Task: estimate the DFT-HSE06 result for MgHgS2 in P-4m2.
Answer: calculated band gap 2.12 eV

Task: estimate the r2SCAN+rVV10 result for ZnBe3Se4 in P-43m, cubic.
Answer: formation energy -0.89 eV per atom

Task: estimate the DFT-r2SCAN result for Mn3ZnN antiperovskite.
Answer: shear modulus 79 GPa and Young's modulus 197 GPa

Q: What does DFT-r2SCAN give for TmNi6Ge6 in Immm?
A: The ratio of the second-greatest to the greatest of the three principal plasma energies is 0.64, the share of sunlight that a flat surface absorbs is 45 %, the transmittance of daylight through a film 200 nm thick is 0.00 %, the plasmonic quality −ε1/ε2 at 555 nm is 0.00, the reflectance at 555 nm is 50 % and the contrast of the reflectance between polarisations at 555 nm is 2 points.

Task: estimate the r2SCAN+rVV10 result for Sc2GaS(111) in Cmcm, orthorhombic.
Answer: surface energy 1.12 J/m²

Task: estimate the r2SCAN+rVV10 result for La3Co2Sn7 in Cmmm, orthorhombic.
Answer: formation energy -0.59 eV per atom

Task: estimate the r2SCAN with the gap of HSE06, with independent particles result for PbIn2O5 in Cmcm, orthorhombic.
Answer: highest principal long-wave refractive index 2.17 and energy of the single oscillator that stands for its dispersion 5.4 eV

Q: What does DFT-r2SCAN give for Sc2AsTe in P6_3/mmc, hexagonal?
A: The volume is 22.8 Å³ per atom.

Task: estimate the DFT-r2SCAN result for GeS2(101) in Fdd2, orthorhombic.
Answer: surface energy 0.19 J/m²

Q: What does DFT-r2SCAN give for YB12 in Fm-3m, cubic?
A: The formation energy is -0.27 eV per atom.

Q: What does r2SCAN+rVV10 give for CuMg2AlSe4 in I-42m, tetragonal?
A: The volume is 23.6 Å³ per atom.

Task: estimate the r2SCAN+rVV10 result for PdSnSe2 in R-3m, rhombohedral.
Answer: bulk modulus 85 GPa

Q: What does r2SCAN+rVV10 give for AgZnInSe3 in I-42d, tetragonal?
A: The shear modulus is 17 GPa and the Young's modulus is 46 GPa.

Q: What does DFT-HSE06 give for Gd6WO12 in R-3, rhombohedral (remark: without LO-TO splitting)?
A: The highest zone-center phonon frequency is 803 cm⁻¹.

Task: estimate the DD-r2SCANH with spin-orbit coupling result for Sr4SeS3 in C2/m, monoclinic.
Answer: excess of the least direct gap over the band gap by DD-r2SCANH 0.40 eV

Task: estimate the DFT-r2SCAN result for Ti5Al2Sn in I4/mmm.
Answer: formation energy -0.38 eV per atom